Computed values

ordered W$_{0.5}$Mo$_{0.5}$GeSi (110) in P4/mmm, 4.6 Å thick by HSE12s+SOC → DOS within ~0.2 eV of E$_{F}$ 0.661 states/eV per atom
CaLa$_{2}$Zn in Immm by HSE06 hybrid DFT → DOS within ~0.2 eV of E$_{F}$ 0.701 states/eV per atom, average Fermi velocity 4.186 10⁵ m/s
ordered In$_{0.25}$Ga$_{0.25}$Al$_{0.5}$P in I$\bar{4}$2m by HSE06 hybrid DFT → mean atomic volume 21.6 Å³/atom
ordered LaNiSb$_{0.5}$P$_{0.5}$ in P$\bar{6}$m2, Cu on the Ni site (next to 3 Sb), 1 out of 8 by TASK → DOS within ~0.4 eV of E$_{F}$ 0.484 states/eV per atom
MgCu$_{2}$Zn$_{4}$ in R$\bar{3}$m by MACE-MPA-0 (machine-learned potential) → mean atomic volume 14.5 Å³/atom
InGa$_{4}$AlN$_{6}$ in R3, neutral In-on-Ga antisite defect (site 1 of 2), supercell size: 24 atoms, reference: pure elements by SCAN (remark: doubtful: it includes the strain energy of another functional's geometry) → ΔE$_{f}$ 1.33 eV
Zr$_{5}$Ge$_{3}$ in P6$_{3}$/mcm, Sn on the Zr site (8-fold site), 1 out of 20 by SG4 (remark: doubtful: it includes the strain energy of another functional's geometry) → substitution energy 1.98 eV
RuRh$_{2}$Pt$_{6}$ (010) in C2/m, 5.8 Å thick by r2SCAN meta-GGA → average nearest-neighbor distance 2.682 Å, film thickness measured between the outermost atomic centers 3.802 Å, smallest interatomic separation 2.656 Å
ScHfIrPd (110) in F$\bar{4}$3m, 4.6 Å thick by r2SCAN meta-GGA → E$_{vac}$ − E$_{F}$ 3.70 eV
ordered In$_{0.5}$Al$_{0.5}$As$_{0.5}$Sb$_{0.5}$ (100) in Pmn2$_{1}$, 19.5 Å thick by PET-MAD-S 1.6 (machine-learned potential) → specific surface energy 0.54 J/m²
monoclinic indium vanadate in C2/m, Te on the In site (site 1 of 2), doped with 12.5% tellurium by HSE06 hybrid DFT → cell length a 10.19 Å, unit-cell parameter b 9.601 Å, c lattice constant 7.015 Å, mean distance between the dopant and its 6 nearest neighbours 2.328 Å, relative change in volume per atom 1.259 %
ordered Hg$_{0.8}$Zn$_{0.2}$Se$_{0.8}$Te$_{0.2}$ (100) in Imm2, 8.6 Å thick by HSE06 hybrid DFT → ionization potential 5.80 eV
PtNiAl3 in P3m1, Ir substituting for Pt, 1 in 6 by GGA-PBEsol → substitution energy 0.43 eV
KAlS$_{2}$ in C2, neutral K interstitial, supercell size: 32 atoms, reference: pure elements by r2SCAN+rVV10 → ΔE$_{f}$ 0.42 eV
ordered Sr$_{0.5}$Ca$_{1.5}$Zn in P4mm, neutral Ca-site vacancy (13-fold site), supercell size: 24 atoms, reference: pure elements by r2SCAN+SOC → ΔE$_{f}$ 1.59 eV
MgCd$_{5}$ZnTe$_{7}$ in R3m, Se on the Te site (site 5 of 7), 1 out of 21 by HSE06 hybrid DFT → calculated largest gap near E$_{F}$ 1.612 eV, calculated HOMO-LUMO energy gap ΔE$_{HL}$ 1.612 eV
Rh$_{3}$Cu (11$\bar{2}$0) in R$\bar{3}$m, 8.0 Å thick by MACE-MPA-0 (machine-learned potential) → specific surface energy 2.22 J/m²
geikielite (magnesium titanate) in R$\bar{3}$, (10$\bar{1}$1) facet, 12.5 Å thick by HSE06 hybrid DFT → ionization potential 7.28 eV
MgHgS2 in Pmc21, (010) surface, 7.0 Å film by HSE06 hybrid DFT → ionization potential 6.83 eV
ordered In$_{0.25}$Al$_{0.75}$As$_{0.5}$Sb$_{0.5}$ in R3m by DFT-LDA → calculated largest gap near E$_{F}$ 0.310 eV, calculated HOMO-LUMO energy gap ΔE$_{HL}$ 0.310 eV
RhCu$_{8}$ in I4/mmm by vdW-DF2 → DOS within ~0.2 eV of E$_{F}$ 0.406 states/eV per atom
Hf5S6Te4 in P3m1, Se substituting for S (site 2 of 6), 1 in 18 by DFT-LDA (remark: doubtful: it includes the strain energy of another functional's geometry) → substitution energy 0.60 eV
Au$_{8}$CuGe$_{2}$ (010) in C2/m, 5.3 Å thick by GGA-PBEsol → average nearest-neighbor distance 2.637 Å, film thickness measured between the outermost atomic centers 4.016 Å, smallest interatomic separation 2.466 Å
TaPd2Au in Fmmm by PBEsol+DMFT → calculated energy band gap 0.00 eV